Computed values

Calculations on gaseous Ta(CH3O)4I with ωB97X-D3(BJ) yield a permanent electric dipole moment (μ) of 2.68 D.
Calculations on gaseous La2(C5H4Me)4(OiPr)2 (from a hypothetical P21/c polymorph, 2 formula units per primitive cell, isotypic with the Y analogue) with rev-vdW-DF2 yield a net dipole moment of 0.00 D, a mean r(La–O) of 2.390 Å, a mean r(La–C) of 2.832 Å and an average bridged La–La distance of 3.789 Å.
Calculations on gaseous NbF5(thf) (name: pentafluoro(tetrahydrofuran)niobium) with ωB97M-V without VV10//ωB97X-D3(BJ) yield a magnitude of the dipole moment of 6.19 D.
Calculations on gaseous Co(tmeda)(C4H14NSi2)2 (C4H14NSi2 has SMILES C[SiH](C)[N-][SiH](C)C) (from the crystal structure (P21/c, Z = 4, primitive cell)) with rev-vdW-DF2 yield a net dipole moment of 6.09 D and a mean r(Co–N) of 2.064 Å.
With ωB97X-D3(BJ), we obtain for gaseous W(CH3)5I a permanent electric dipole moment (μ) of 2.06 D.
Calculations on gaseous CdI2 (from the crystal structure (P3m1, Z = 10, primitive cell)) with rev-vdW-DF2 yield a net dipole moment of 0.00 D.
With ωB97X-D3(BJ), we obtain for gaseous Al(C2H5)2(PH2) a permanent electric dipole moment (μ) of 1.65 D.
With rev-vdW-DF2, we obtain for gaseous Cr(C10H12O)(CO)3 (C10H12O has SMILES OC1CCCc2ccccc21) (from the crystal structure (P21/c, Z = 8, primitive cell)) a net dipole moment of 5.85 D and a mean r(Cr–C) of 2.086 Å.
With ωB97X-D3(BJ), we obtain for gaseous NbH3(CH3O)Cp a permanent electric dipole moment (μ) of 2.85 D.
Calculations on gaseous Hf(CH3CH2O)I3 with ωB97X-D3(BJ) yield a permanent electric dipole moment (μ) of 3.41 D.
Calculations on gaseous In(OOH)Cl2 with ωB97X-D3(BJ) yield a permanent electric dipole moment (μ) of 1.37 D.
Calculations on gaseous Pt(PH2)Cl(CO)2 with ωB97X-D3(BJ) yield a permanent electric dipole moment (μ) of 4.31 D.
With ωB97X-D3(BJ), we obtain for gaseous Ru(SiCl2F)F4 (remark: a species has a lower, rearranged form) a permanent electric dipole moment (μ) of 2.02 D.
With ωB97X-D3(BJ), we obtain for gaseous SiH2ISiHCl2 a permanent electric dipole moment (μ) of 1.06 D.
With rev-vdW-DF2, we obtain for gaseous Yb(C2H12B2N)2(thf)2 (C2H12B2N has SMILES [BH3-][N+]([BH3-])(C)C) (from the crystal structure (P21/c, Z = 4, primitive cell)) (remark: the crystal's bond lengths may be wrong, to judge by measurements) a net dipole moment of 6.02 D, a mean r(Yb–O) of 2.335 Å and a mean r(Yb–B) of 2.737 Å.
With ωB97X-D3(BJ), we obtain for gaseous Rh(SiHCl2)(cod) (cod: 1,5-cyclooctadiene) a permanent electric dipole moment (μ) of 3.97 D.
With ωB97X-D3(BJ), we obtain for gaseous PtH(CH3)2Br a permanent electric dipole moment (μ) of 4.29 D.
Calculations on gaseous Rh(CH3N(CH3)NH)(cod) (cod: 1,5-cyclooctadiene) with ωB97X-D3(BJ) yield a permanent electric dipole moment (μ) of 2.50 D.
Calculations on gaseous Ti(CH3O)3F with ωB97X-D3(BJ) yield a permanent electric dipole moment (μ) of 3.81 D.
Calculations on gaseous singlet Ir(OOH)(cod) (cod: 1,5-cyclooctadiene) with ωB97X-D3(BJ) (remark: a species has a lower, rearranged form; a species is a high-lying singlet, not what would really form) yield a permanent electric dipole moment (μ) of 2.40 D.
With ωB97X-D3(BJ), we obtain for gaseous B(CH3)2(OH) a permanent electric dipole moment (μ) of 1.45 D.
With ωB97X-D3(BJ), we obtain for gaseous RhH(EtCp)Br a permanent electric dipole moment (μ) of 6.25 D.
With rev-vdW-DF2, we obtain for gaseous Zr2(C12H22N2Si2)2(NMe2)4 (from the crystal structure (C2/c, Z = 2, primitive cell)) a net dipole moment of 0.00 D, a mean r(Zr–N) of 2.182 Å, a mean r(Zr–C) of 2.701 Å and an average bridged Zr–Zr distance of 3.600 Å.
Calculations on gaseous SiBr3OC(CH3)(O) with ωB97X-D3(BJ) yield a permanent electric dipole moment (μ) of 2.48 D.
Calculations on gaseous Mn(CF3)(CO)4 (name: tetracarbonyl(trifluoromethyl)manganese) with ωB97M-V without VV10//ωB97X-D3(BJ) yield a magnitude of the dipole moment of 2.49 D.
Calculations on gaseous IrH2I(PF3)3 with ωB97X-D3(BJ) yield a permanent electric dipole moment (μ) of 2.97 D.
With ωB97M-V without VV10//ωB97X-D3(BJ), we obtain for gaseous SeCl(NHtBu) (name: (tert-butylamido)chloroselenium) a magnitude of the dipole moment of 2.93 D.